Simulation summary

According to DFT (PBEsol), Hg substituting for Ga in BaSr2Ga2Al3 (P63/mmc) (1 in 8) has an electronic DOS in a window of about ±0.4 eV centered on the Fermi energy of 0.466 states/eV per atom.

According to DFT (PBEsol), a neutral Sb vacancy (site 5 of 6) in In7AsSb6 (R3m) (42-atom cell) has an electronic DOS in a window of about ±0.4 eV centered on the Fermi energy of 0.183 states/eV per atom.

At the DFT-LDA level, a Zn dopant on a Cr site in MoSi2-type Cr2Al (substituted fraction x = 1/18) shows an electronic DOS in a window of about ±0.4 eV centered on the Fermi energy of 0.764 states/eV per atom.

At the r2SCAN+D3(BJ) level, Nb3VB4 (Pc) shows an electronic DOS in a window of about ±0.4 eV centered on the Fermi energy of 0.292 states/eV per atom.

At the DFT (PBEsol) level, a neutral Al interstitial in Sr2Ga3Al (P-6m2) (24-atom cell) shows an electronic DOS in a window of about ±0.4 eV centered on the Fermi energy of 0.469 states/eV per atom.

At the r2SCAN meta-GGA level, a Hg dopant on an Al site (site 1 of 3) in Y2Au3Al4Sn (C222) (substituted fraction x = 1/12) shows an electronic DOS in a window of about ±0.4 eV centered on the Fermi energy of 0.329 states/eV per atom.

At the r2SCAN+D4 level, Au2AgTe4 (C2/c) shows an electronic DOS in a window of about ±0.4 eV centered on the Fermi energy of 0.388 states/eV per atom.

At the r2SCAN+D3(BJ) level, Au substituting for Zn in V2Ir3Zn (P4/mmm) (1 in 4) shows an electronic DOS in a window of about ±0.4 eV centered on the Fermi energy of 0.836 states/eV per atom.

At the DFT-LDA level, an Ag dopant on a Ni site in Ni2As (Fm-3m) (substituted fraction x = 1/16) shows an electronic DOS in a window of about ±0.4 eV centered on the Fermi energy of 0.795 states/eV per atom.

At the HSE06 hybrid DFT level, a neutral Pt-site vacancy in PtAu (P4/nmm) (calculated in a cell of 36 atoms) shows an electronic DOS in a window of about ±0.4 eV centered on the Fermi energy of 0.556 states/eV per atom.

At the r2SCAN meta-GGA level, neutral Ni on the Si site (site 7 of 8) in Ti6PtNiSi8 (Pm) (calculated in a cell of 32 atoms) shows an electronic DOS in a window of about ±0.4 eV centered on the Fermi energy of 0.569 states/eV per atom.

At the HSE06 hybrid DFT level, a C dopant on a N site (site 3 of 6) in Hf2Zr2N3 (Cm) (substituted fraction x = 1/18) (remark: doubtful: this method may have relaxed the cell to another structure than the given one) shows an electronic DOS in a window of about ±0.4 eV centered on the Fermi energy of 0.355 states/eV per atom.

According to r2SCAN meta-GGA, LaScZnIn (P42/mmc) has an electronic DOS in a window of about ±0.4 eV centered on the Fermi energy of 0.831 states/eV per atom, a shear modulus (VRH average) of 21.09 GPa, a Hill-averaged Young's modulus of 56.23 GPa, an elastic stiffness constant C11 of 108.0 GPa, an elastic stiffness constant C12 of 17.12 GPa and an elastic stiffness constant C13 of 47.50 GPa.

At the r2SCAN+SOC level, In substituting for Mg in Mg2YPt9 (P4/mmm) (1 in 4) shows an electronic DOS in a window of about ±0.4 eV centered on the Fermi energy of 0.721 states/eV per atom.

According to HSE06 hybrid DFT, a neutral Si-site vacancy (8-fold site) in NbNiSi2 (P4/nmm) (calculated in a cell of 32 atoms) has an electronic DOS in a window of about ±0.4 eV centered on the Fermi energy of 0.279 states/eV per atom, a spin polarization ratio near the Fermi energy of -8.44 % and a max. atomic spin moment ms of 0.609 Bohr magnetons.

According to r2SCAN meta-GGA, CaLa5Au6 (C2/m) has an electronic DOS in a window of about ±0.4 eV centered on the Fermi energy of 0.766 states/eV per atom.

According to HISS, a neutral S vacancy in InAlS2 (I4/mcm) (32-atom cell) has an electronic DOS in a window of about ±0.4 eV centered on the Fermi energy of 0.026 states/eV per atom.

At the DFT (PBEsol) level, a neutral Co vacancy in ScCoCuSn (F-43m) (32-atom cell) shows an electronic DOS in a window of about ±0.4 eV centered on the Fermi energy of 0.693 states/eV per atom.

At the r2SCAN+SOC level, Ba2IrO6 (P63mc) shows an electronic DOS in a window of about ±0.4 eV centered on the Fermi energy of 0.529 states/eV per atom.

According to r2SCAN meta-GGA, a B dopant on a N site (site 1 of 5) in Hf3TiN4 (C2/m) (substituted fraction x = 1/24) has an electronic DOS in a window of about ±0.4 eV centered on the Fermi energy of 0.336 states/eV per atom.

At the DFT (PBEsol) level, a Pb dopant on a Ti site in L10 TiAl (substituted fraction x = 1/16) shows an electronic DOS in a window of about ±0.4 eV centered on the Fermi energy of 0.828 states/eV per atom.

At the vdW-DF2 level, a W dopant on a vanadium site in L21 VNi2Ga (substituted fraction x = 1/8) shows an electronic DOS in a window of about ±0.4 eV centered on the Fermi energy of 0.957 states/eV per atom.

According to r2SCAN+rVV10, a C dopant on an O site (next to 1 Cu) in Sr2CuO3 (Immm) (substituted fraction x = 1/15) has an electronic DOS in a window of about ±0.4 eV centered on the Fermi energy of 0.247 states/eV per atom.

At the DFT (PBEsol) level, a neutral Nb vacancy in NbTi3Si3Ge (Pm) (32-atom cell) (remark: doubtful: the cell, or its vacuum, may be too small for this result) shows an electronic DOS in a window of about ±0.4 eV centered on the Fermi energy of 0.557 states/eV per atom.

According to BLYP, an Ag dopant on an Au site in Y7Au2Te2 (Imm2) (substituted fraction x = 1/6) has an electronic DOS in a window of about ±0.4 eV centered on the Fermi energy of 1.010 states/eV per atom.

According to HSE06 hybrid DFT, a neutral O interstitial defect in Ta2V3W (R-3m) (calculated in a cell of 24 atoms) (remark: doubtful: the average over energy may be far from the value at the Fermi level itself, and can even change the other way) has an electronic DOS in a window of about ±0.4 eV centered on the Fermi energy of 0.381 states/eV per atom.

At the r2SCAN meta-GGA level, Sn3InGe11C3 (P1) (middle pair) shows an electronic DOS in a window of about ±0.4 eV centered on the Fermi energy of 0.128 states/eV per atom.

At the r2SCAN meta-GGA level, a neutral Al-site vacancy (12-fold site) in Ti2Co3Al3 (P4mm) (calculated in a cell of 32 atoms) shows an electronic DOS in a window of about ±0.4 eV centered on the Fermi energy of 0.633 states/eV per atom.

At the DFT (PBEsol) level, Ag substituting for Ge (site 1 of 3) in IrGe4 (P3121) (1 in 24) shows an electronic DOS in a window of about ±0.4 eV centered on the Fermi energy of 0.285 states/eV per atom.

According to r2SCAN meta-GGA, Ca2Ag2Al5Ga (Amm2) has an electronic DOS in a window of about ±0.4 eV centered on the Fermi energy of 0.323 states/eV per atom and an excess enthalpy over a mechanical mixture of I4mm CaAgGa3 and I4mm CaAgAl3 of -30.15 meV per atom.

At the r2SCAN meta-GGA level, a neutral Ni vacancy in NbCo4Ni (F-43m) (24-atom cell) shows an electronic DOS in a window of about ±0.4 eV centered on the Fermi energy of 0.960 states/eV per atom, a spin polarization ratio near the Fermi energy of -55.37 %, a total spin moment per cell of 23.36 Bohr magnetons and a max. atomic spin moment ms of 1.734 Bohr magnetons.

According to DFT (PBEsol), a neutral Nb-site vacancy (site 2 of 5) in Nb10Mo (C2/m) (calculated in a cell of 33 atoms) has an electronic DOS in a window of about ±0.4 eV centered on the Fermi energy of 1.232 states/eV per atom.